cubic GaP(110) deposited on triclinic HfZrO$_4$(001) [baddeleyite (001)]; r²SCAN+rVV10; work of separation: 0.888 J m-2; shortest nearest-neighbour distance across the interface: 1.89 angstrom; potential step due to the interface dipole: -0.209 eV
P-3m1 MgCl2(0001) on F-43m ZnTe(110); r²SCAN+rVV10; work of separation: 0.137 J m-2; shortest nearest-neighbour distance across the interface: 3.65 angstrom; potential step due to the interface dipole: -0.0473 eV
I4/mmm Y2BiO2(001) on P63mc ZnO(11-20); r²SCAN+rVV10 (remark: this method failed a lab check: work of separation); work of separation: 2.50 J m-2
fcc Pt(100) deposited on monoclinic Pd$_7$Se$_2$(10-1), lattice match 3; r²SCAN+rVV10; work of separation: 3.24 J m-2; shortest nearest-neighbour distance across the interface: 2.43 angstrom; contact potential difference: 0.864 eV
F-43m ZnS(110) on F-43m BN(100), fit 2; r²SCAN+rVV10; work of separation: 1.19 J m-2; shortest nearest-neighbour distance across the interface: 1.81 angstrom; potential step due to the interface dipole: 0.763 eV
cubic Ca(111) deposited on hexagonal Hf$_2$S(10-10); r²SCAN+rVV10; work of separation: 1.70 J m-2; shortest nearest-neighbour distance across the interface: 2.74 angstrom; contact potential difference: -1.10 eV
cubic SrTiO$_3$(110) deposited on tetragonal Bi$_2$O$_2$Se(103); r²SCAN+rVV10; work of separation: 1.18 J m-2; shortest nearest-neighbour distance across the interface: 1.87 angstrom; potential step due to the interface dipole: -0.0509 eV
R-3m CdCl2(0001) on P42/mmc PtS(101); r²SCAN+rVV10; work of separation: 0.351 J m-2; shortest nearest-neighbour distance across the interface: 2.40 angstrom; potential step due to the interface dipole: -0.0672 eV
CuZn(110) coating on rhombohedral trifluoride-type AlF$_3$(01−12); r²SCAN+rVV10 (remark: this method failed a lab check: a work of adhesion's change between two substrates); work of separation: 0.340 J m-2; work of adhesion (capped at twice the metal surface energy): 0.343 J m-2; wetting angle θ: 142 °
rock-salt LaBi(100) deposited on cubic Li$_3$Sb(100), lattice match 3; r²SCAN+rVV10 (remark: this method failed a lab check: work of separation); work of separation: 0.719 J m-2
Fm-3m CaTe(100) on P-3m1 SrMg2As2(0001); r²SCAN+rVV10; work of separation: 0.498 J m-2; shortest nearest-neighbour distance across the interface: 2.92 angstrom; potential step due to the interface dipole: -0.0336 eV
hexagonal Ru(0001) deposited on hexagonal Re(10-10), lattice match 3; r²SCAN+rVV10; work of separation: 6.15 J m-2; shortest nearest-neighbour distance across the interface: 2.60 angstrom; contact potential difference: 0.354 eV
Rh(001) coating on bixbyite-type Y$_2$O$_3$(110); r²SCAN+rVV10 (remark: this method failed a lab check: a work of adhesion's change between two substrates); work of separation: 1.89 J m-2; work of adhesion (capped at twice the metal surface energy): 1.89 J m-2; wetting angle θ: 113 °
fcc Pt(111) deposited on β-TeO$_3$(11-20), lattice match 2; r²SCAN+rVV10 (remark: this method failed a lab check: work of separation); work of separation: 2.09 J m-2
cubic Laves phase PrPt$_2$(111) deposited on cubic Li$_3$Sb(111); r²SCAN+rVV10 (remark: this method failed a lab check: work of separation); work of separation: 1.71 J m-2
mullite-type Bi$_2$Al$_4$O$_9$(001) deposited on tetragonal Pb$_2$ZrTiO$_6$(110) [perovskite (100)]; r²SCAN+rVV10; work of separation: 1.01 J m-2; shortest nearest-neighbour distance across the interface: 2.11 angstrom; potential step due to the interface dipole: -0.0631 eV